DFT results

CsLaSeS (R3m) was studied in r2SCAN+rVV10, where its electrons per atom (filled shells, Cs 5p) equals 6.0, its band centre from the valence band top (filled shells, Cs 5p) equals -7.75 eV, its electrons per atom (filled shells, La 5d) equals 1.7, its electrons per atom (filled shells, La 4f) equals 0.2, its band centre from the valence band top (filled shells, La 4f) equals -0.58 eV and its electrons per atom (filled shells, Se 4p) equals 4.9.

the Ba-Rh-In compound Ba3RhIn3 (C2/m) was studied in r2SCAN, where its electrons per atom (filled shells, Ba 5p) equals 5.9, its band centre from the Fermi level (filled shells, Ba 5p) equals -14.02 eV, its electrons per atom (filled shells, Rh 4d) equals 8.7, its band centre from the Fermi level (filled shells, Rh 4d) equals -1.82 eV, its electrons per atom (filled shells, In 5s) equals 1.5 and its band centre from the Fermi level (filled shells, In 5s) equals -5.19 eV.

the Ba-Rh-Pd-Ag compound Ba8RhPdAg2 (P2/m) was studied in r2SCAN, where its electrons per atom (filled shells, Ba 5p) equals 6.0, its band centre from the Fermi level (filled shells, Ba 5p) equals -14.42 eV, its electrons per atom (filled shells, Rh 4d) equals 9.1, its band centre from the Fermi level (filled shells, Rh 4d) equals -1.84 eV, its electrons per atom (filled shells, Pd 4d) equals 9.7 and its band centre from the Fermi level (filled shells, Pd 4d) equals -2.92 eV.

Within r2SCAN+rVV10, protactinium tin bromide (PaSnBr6) (C2/m) is found to have an electrons per atom (filled shells, Pa 6d) of 2.2, an electrons per atom (filled shells, Pa 5f) of 1.8, a band centre from the valence band top (filled shells, Pa 5f) of -1.23 eV, an electrons per atom (filled shells, Sn 5s) of 1.9, a band centre from the valence band top (filled shells, Sn 5s) of -6.14 eV and an electrons per atom (filled shells, Sn 5p) of 1.4.

Within r2SCAN, the Ta-Mn-Ru-Al compound TaMnRuAl (P4mm) is found to have an electrons per atom (filled shells, Al 3p) of 2.3 and a band centre from the Fermi level (filled shells, Al 3p) of -3.76 eV.

Within r2SCAN+rVV10, thallium uranium neptunium sulfide (Tl3UNp3S8) (R-3m) is found to have an electrons per atom (filled shells, Tl 6s) of 1.9, a band centre from the Fermi level (filled shells, Tl 6s) of -5.37 eV, an electrons per atom (filled shells, Tl 6p) of 0.9, an electrons per atom (filled shells, U 6d) of 2.3, an electrons per atom (filled shells, U 5f) of 2.9 and a band centre from the Fermi level (filled shells, U 5f) of -1.12 eV.

NaCu(SO4)F (C2/c) was studied in r2SCAN+U, where its electrons per atom (filled shells, Cu 3d) equals 9.1, its band centre from the valence band top (filled shells, Cu 3d) equals -3.14 eV, its electrons per atom (filled shells, S 3p) equals 1.2, its band centre from the valence band top (filled shells, S 3p) equals -6.21 eV, its electrons per atom (filled shells, O 2p) equals 4.9 and its band centre from the valence band top (filled shells, O 2p) equals -2.95 eV.

Within r2SCAN, Fe3Rh4Ge (P4/mmm) is found to have an electrons per atom (filled shells, Ge 4p) of 2.9 and a band centre from the Fermi level (filled shells, Ge 4p) of -4.90 eV.

Within r2SCAN+U, FeV4O12 (P1) is found to have an electrons per atom (filled shells, Fe 3d) of 5.5, a band centre from the valence band top (filled shells, Fe 3d) of -5.59 eV, an electrons per atom (filled shells, V 3d) of 2.9, a band centre from the valence band top (filled shells, V 3d) of -3.19 eV, an electrons per atom (filled shells, O 2p) of 4.7 and a band centre from the valence band top (filled shells, O 2p) of -2.26 eV.

Within r2SCAN, the Ca-Y-Rh-In compound CaYRh2In4 (Amm2) is found to have an electrons per atom (filled shells, Y 4d) of 2.0, a band centre from the Fermi level (filled shells, Y 4d) of -2.43 eV, an electrons per atom (filled shells, Rh 4d) of 8.6, a band centre from the Fermi level (filled shells, Rh 4d) of -2.17 eV, an electrons per atom (filled shells, In 5s) of 1.1 and a band centre from the Fermi level (filled shells, In 5s) of -5.97 eV.

Within r2SCAN+U, K2CuF4 (I4/mmm) is found to have an electrons per atom (filled shells, K 3p) of 6.0, a band centre from the valence band top (filled shells, K 3p) of -11.93 eV, an electrons per atom (filled shells, Cu 3d) of 9.1, a band centre from the valence band top (filled shells, Cu 3d) of -3.59 eV, an electrons per atom (filled shells, F 2p) of 5.8 and a band centre from the valence band top (filled shells, F 2p) of -3.38 eV.

PrAg2In (Fm-3m) was studied in r2SCAN, where its electrons per atom (filled shells, Pr 5d) equals 2.5, its band centre from the Fermi level (filled shells, Pr 5d) equals -2.12 eV, its electrons per atom (filled shells, Ag 4d) equals 9.8, its band centre from the Fermi level (filled shells, Ag 4d) equals -4.94 eV, its electrons per atom (filled shells, In 5s) equals 1.3 and its band centre from the Fermi level (filled shells, In 5s) equals -5.63 eV.

VPd12Ga3 (P4/mmm) was studied in r2SCAN, where its electrons per atom (filled shells, V 3d) equals 3.6, its band centre from the Fermi level (filled shells, V 3d) equals -2.07 eV, its electrons per atom (filled shells, Pd 4d) equals 9.3, its band centre from the Fermi level (filled shells, Pd 4d) equals -2.83 eV, its electrons per atom (filled shells, Ga 4s) equals 1.2 and its band centre from the Fermi level (filled shells, Ga 4s) equals -6.38 eV.

rubidium cerium telluride (RbCeTe4) (P4/nbm) was studied in r2SCAN+rVV10, where its electrons per atom (filled shells, Rb 4p) equals 6.0, its band centre from the valence band top (filled shells, Rb 4p) equals -11.57 eV, its electrons per atom (filled shells, Ce 5d) equals 1.9, its electrons per atom (filled shells, Ce 4f) equals 1.2, its band centre from the valence band top (filled shells, Ce 4f) equals -0.19 eV and its electrons per atom (filled shells, Te 5s) equals 1.8.

the Ta-Mn-Ru compound Ta2MnRu (P4/mmm) was studied in r2SCAN, where its electrons per atom (filled shells, Ta 5d) equals 3.9, its band centre from the Fermi level (filled shells, Ta 5d) equals -3.59 eV, its electrons per atom (filled shells, Mn 3d) equals 6.0, its band centre from the Fermi level (filled shells, Mn 3d) equals -2.35 eV, its electrons per atom (filled shells, Ru 4d) equals 7.3 and its band centre from the Fermi level (filled shells, Ru 4d) equals -4.07 eV.

Within r2SCAN, potassium europium fluoride (K2EuF5) (Pnma) is found to have an electrons per atom (filled shells, K 3p) of 6.0, a band centre from the valence band top (filled shells, K 3p) of -10.67 eV, an electrons per atom (filled shells, Eu 5d) of 1.0, a band centre from the valence band top (filled shells, Eu 5d) of -3.19 eV, an electrons per atom (filled shells, Eu 4f) of 6.1 and a band centre from the valence band top (filled shells, Eu 4f) of -0.57 eV.

Within r2SCAN, the V-W-Cr compound V3WCr2 (P4/mmm) is found to have an electrons per atom (filled shells, V 3d) of 3.9, a band centre from the Fermi level (filled shells, V 3d) of -1.57 eV, an electrons per atom (filled shells, W 5d) of 5.1, a band centre from the Fermi level (filled shells, W 5d) of -2.28 eV, an electrons per atom (filled shells, Cr 3d) of 5.2 and a band centre from the Fermi level (filled shells, Cr 3d) of -1.59 eV.

Within r2SCAN, ScHf2Zn3 (P4/mmm) is found to have an electrons per atom (filled shells, Sc 3d) of 2.2, a band centre from the Fermi level (filled shells, Sc 3d) of -1.54 eV, an electrons per atom (filled shells, Hf 5d) of 3.6, a band centre from the Fermi level (filled shells, Hf 5d) of -1.88 eV, an electrons per atom (filled shells, Zn 3d) of 9.9 and a band centre from the Fermi level (filled shells, Zn 3d) of -7.30 eV.

Within r2SCAN, the Ca-Pd-Au-Al compound Ca2PdAuAl4 (Amm2) is found to have an electrons per atom (filled shells, Pd 4d) of 9.4, a band centre from the Fermi level (filled shells, Pd 4d) of -3.93 eV, an electrons per atom (filled shells, Au 5d) of 9.6, a band centre from the Fermi level (filled shells, Au 5d) of -5.89 eV, an electrons per atom (filled shells, Al 3p) of 2.5 and a band centre from the Fermi level (filled shells, Al 3p) of -2.80 eV.

tunisite (NaCa2Al4(CO3)4(OH)8Cl) was studied in r2SCAN+rVV10, where its electrons per atom (filled shells, O 2p) equals 5.0, its band centre from the valence band top (filled shells, O 2p) equals -2.87 eV, its electrons per atom (filled shells, Cl 3p) equals 5.6 and its band centre from the valence band top (filled shells, Cl 3p) equals -0.57 eV.

Within r2SCAN, the Sc-Mg-Cu-Al compound ScMgCu4Al2 (P4/mmm) is found to have an electrons per atom (filled shells, Sc 3d) of 2.1, a band centre from the Fermi level (filled shells, Sc 3d) of -2.34 eV, an electrons per atom (filled shells, Cu 3d) of 9.7, a band centre from the Fermi level (filled shells, Cu 3d) of -3.58 eV, an electrons per atom (filled shells, Al 3p) of 3.1 and a band centre from the Fermi level (filled shells, Al 3p) of -3.17 eV.

Within r2SCAN, zirconium lead sulfide (Zr5Pb3S) (P6_3/mcm) is found to have an electrons per atom (filled shells, S 3p) of 4.5 and a band centre from the Fermi level (filled shells, S 3p) of -5.76 eV.

bismuth chromium oxide (Bi2Cr3O8) (P6_3mc) was studied in r2SCAN+U, where its electrons per atom (filled shells, Bi 6s) equals 1.6, its band centre from the Fermi level (filled shells, Bi 6s) equals -9.04 eV, its electrons per atom (filled shells, Bi 6p) equals 1.4, its band centre from the Fermi level (filled shells, Bi 6p) equals -4.29 eV, its electrons per atom (filled shells, Cr 3d) equals 4.0 and its band centre from the Fermi level (filled shells, Cr 3d) equals -2.69 eV.

Within r2SCAN+U, EuVSi2O7 (C2) is found to have an electrons per atom (filled shells, Eu 5d) of 1.0, a band centre from the Fermi level (filled shells, Eu 5d) of -4.82 eV, an electrons per atom (filled shells, Eu 4f) of 6.4, a band centre from the Fermi level (filled shells, Eu 4f) of -0.94 eV, an electrons per atom (filled shells, V 3d) of 3.0 and a band centre from the Fermi level (filled shells, V 3d) of -2.94 eV.